Calculated properties

- pristine Si0.5Ge0.5(100) with buckled dimers in a p(2×2) arrangement, Xe atom (no bond to the surface) of reacted XeF2 (split into Xe (with no bond to the surface) and 2 × F (on Si)), adsorbed at an areal density of 0.82/nm²: HSE06 ΔSCF on r2SCAN+rVV10 geometries (remark: not checked against measurements; one random arrangement of the alloy; other products may be lower) core-level Xe 3d5/2 binding-energy shift (relative to Xe bonded to 2 F in gaseous XeF2) -4.57 eV